Computed values

* BiRuO4 in P-1: r2SCAN meta-GGA net magnetization 0.00 Bohr magnetons per atom
* MoSi15F64 in P-43m: rev-vdW-DF2 volume per atom 16.1 Å³/atom
* Sr3Ge2O7 in I4/mmm: r2SCAN+rVV10 separation between the STH level and the top of the valence band 1.42 eV, EST (hole) 0.46 eV
* KSi3As3 in Pbam: r2SCAN meta-GGA net magnetization 0.00 Bohr magnetons per atom
* BiAsTeSe2 in R3m: HSE06 hybrid DFT calculated direct gap Eg^dir 0.51 eV
* W2C in Pbcn: DFT (PBEsol) net magnetization 0.00 Bohr magnetons per atom
* Ba2MnTiO6 in R-3m: r2SCAN+U bulk modulus B0 140 GPa
* Ti2Ta3Mo4 in P-3m1: r2SCAN meta-GGA bulk modulus B0 201 GPa
* Sc6FeAl2 in P-62m: r2SCAN meta-GGA weighted surface energy γ̄ (Wulff shape) 1.34 J/m², area fraction of the dominant facet family in the Wulff shape 34 %, ECS flatness 1, equilibrium crystal shape (ECS) elongation 1.069, sphericity of the equilibrium crystal shape 0.96, formation energy E_f of 5 nm NPs 0.008 eV per atom
* La5Te4I in I4/m: r2SCAN+rVV10 E_form -1.71 eV per atom
* Au2CdBi in P4/mmm: r2SCAN meta-GGA surface energy for the energetically favored orientation and termination 0.27 J/m², Φ (lowest-energy face, lowest-energy termination) 3.93 eV
* ordered Mg0.5Hg0.5O(01-12) slab in R-3m: r2SCAN meta-GGA valence band maximum below the vacuum level 6.06 eV
* Mg2Co3Si in R-3m: r2SCAN meta-GGA volume per atom 13.2 Å³/atom
* CaAu2O4 in I41/a: HSE06 hybrid DFT net magnetization 0.00 Bohr magnetons per atom
* Ti3SiO(130) slab in Cmcm: r2SCAN meta-GGA r²SCAN ΔE_ads(F) -2.859 eV
* Cs2HfSe3 in Cmcm: r2SCAN+rVV10, harmonic min ω_opt(Γ) (r2SCAN, < 0 if imaginary) 31 cm^-1, frequency of the top phonon branch at Γ at the r2SCAN level, ignoring LO-TO splitting 260 cm^-1, minimum r2SCAN phonon frequency at cell-doubling zone-boundary points (negative if imaginary) 14 cm^-1, largest imaginary phonon frequency (r2SCAN, given as negative, 0 if none) 0 cm^-1, r²SCAN maximum phonon frequency ω_max 270 cm^-1, average phonon frequency (r2SCAN) 104 cm^-1
* HfN in P63/mmc: r2SCAN meta-GGA ρ 13.55 g/cm^3, cohesive energy 7.34 eV per atom, N(EF) 0.167 per eV per atom [measured: HfN (Fm-3m): cohesive energy 371 kcal/mol; HfN (NaCl type, Fm-3m): density 13.936 g/cm³ (powder, 302 K, X-ray diffraction)]
* tetragonal Sr2NiMoO6(101) slab: r2SCAN meta-GGA surface energy σ 1.17 J/m²
* U2Co3Al in P63/mmc: r2SCAN meta-GGA net magnetization 0.00 Bohr magnetons per atom
* Be2SnGeP4 in I-4, face: (1 0 0): a search for surface states (r2SCAN) (remark: may differ on a face or cut of like energy) calculated combined extension of occupied and unoccupied surface states into the gap 0.00 eV, calculated band gap narrowing due to occupied surface states 0.00 eV, calculated energy depth to which empty surface states extend into the bandgap 0.00 eV
* Ca2Al2O5(110) slab in Ima2: r2SCAN+rVV10 (remark: about 2.2 eV more on a face of like energy) electron affinity Eea calculated with a semilocal XC functional -0.14 eV, semilocal ionisation potential IP = E_vac − EV 4.16 eV
* Hf6C5N in C2/m: r2SCAN meta-GGA E_form -1.27 eV per atom
* Ni2Sn in P63/mmc, interstitial N: r2SCAN meta-GGA (remark: with the framework broken) N–host binding energy for a single guest atom -1.54 eV
* BaMg9Ag2(312) slab in I41/amd: r2SCAN meta-GGA surface energy σ 0.84 J/m²